{"formula": "Sc2IrO6", "sg": "P42/mnm", "xc": "r2SCAN+rVV10", "density of states within about 0.4 eV of the Fermi level [states/eV per atom]": 0.586}
{"formula": "Mn5FeNi4", "sg": "P4/m", "case": "neutral antisite Fe on the Mn sublattice (Fe_Mn) (8-fold site), 30-atom simulation cell", "xc": "GGA-PBEsol", "density of states within about 0.4 eV of the Fermi level [states/eV per atom]": 0.998, "spin polarisation near the Fermi level [%]": -8.28, "net spin moment of the cell [μB]": 62.41, "largest spin moment on one atom [μB]": 3.415}
{"formula": "BaNi4O8", "sg": "R-3m", "case": "Co substituting for Ni (site 1 of 2), 25% Co", "xc": "GGA-PBEsol", "density of states within about 0.4 eV of the Fermi level [states/eV per atom]": 0.592, "spin polarisation near the Fermi level [%]": 33.14, "net spin moment of the cell [μB]": 0.910, "largest spin moment on one atom [μB]": 0.234}
{"formula": "Pd2SnTe3Se3", "sg": "Cm", "case": "neutral Se vacancy (V_Se) (next to 2 Pd and 1 Sn), 27-atom simulation cell", "xc": "SOGGA", "density of states within about 0.4 eV of the Fermi level [states/eV per atom]": 0.472}
{"formula": "SrNiSi", "sg": "P213", "xc": "r2SCAN meta-GGA", "density of states within about 0.4 eV of the Fermi level [states/eV per atom]": 0.299}
{"formula": "anti-NiAs-type NbN", "case": "Al-for-Nb substitution (Al_Nb), 1 out of 18", "xc": "GGA-PBEsol", "density of states within about 0.4 eV of the Fermi level [states/eV per atom]": 0.254}
{"formula": "Ti5NbC3N3", "sg": "P3m1", "case": "F-for-N substitution (F_N) (site 3 of 3), 1 out of 12", "xc": "HSE06 hybrid DFT", "density of states within about 0.4 eV of the Fermi level [states/eV per atom]": 0.265}
{"formula": "CaYPd4Al2", "sg": "P-6m2", "case": "Ta-for-Y substitution (Ta_Y), 1 out of 4", "xc": "TPSS", "density of states within about 0.4 eV of the Fermi level [states/eV per atom]": 0.529}
{"formula": "Cu3Au-type Pt3Sn", "case": "Al-for-Sn substitution (Al_Sn), 1 out of 8", "xc": "HSE06 hybrid DFT", "density of states within about 0.4 eV of the Fermi level [states/eV per atom]": 0.286}
{"formula": "Ti3Sn", "sg": "Pm-3m", "case": "As-for-Ti substitution (As_Ti), 1 out of 24", "xc": "SG4", "density of states within about 0.4 eV of the Fermi level [states/eV per atom]": 1.374}
{"formula": "Ti3NbRu3Co", "sg": "Amm2", "case": "neutral Ti vacancy (V_Ti) (site 1 of 2), 32-atom simulation cell", "xc": "GGA-PBEsol", "density of states within about 0.4 eV of the Fermi level [states/eV per atom]": 0.625, "spin polarisation near the Fermi level [%]": 7.20, "net spin moment of the cell [μB]": 1.89, "largest spin moment on one atom [μB]": 0.922}
{"formula": "LaY2Ga6", "sg": "R-3m", "xc": "r2SCAN meta-GGA", "density of states within about 0.4 eV of the Fermi level [states/eV per atom]": 0.401, "shear modulus (Hill average) [GPa]": 59.46, "Young's modulus (Hill average) [GPa]": 142.5, "energy of mixing from LaGa2 and YGa2 in the P6/mmm structure [meV/atom]": 12.36, "Poisson's ratio (Hill average)": 0.198, "longitudinal speed of sound in a polycrystal [km/s]": 5.048}
{"formula": "Ta3PbS6", "sg": "P63/mcm", "case": "Nb-for-Ta substitution (Nb_Ta) (site 1 of 2), 1 out of 12", "xc": "r2SCAN meta-GGA", "density of states within about 0.4 eV of the Fermi level [states/eV per atom]": 0.299}
{"formula": "V6MoAl", "sg": "Amm2", "case": "Ni substituting for Al, 1 in 4", "xc": "r2SCAN meta-GGA", "density of states within about 0.4 eV of the Fermi level [states/eV per atom]": 1.081}
{"formula": "cubic perovskite BaFeO3", "xc": "r2SCAN meta-GGA", "density of states within about 0.4 eV of the Fermi level [states/eV per atom]": 0.159, "largest spin moment on one atom [μB]": 3.404}
{"formula": "YRuAl11", "sg": "C2/m", "xc": "HISS", "density of states within about 0.4 eV of the Fermi level [states/eV per atom]": 0.326}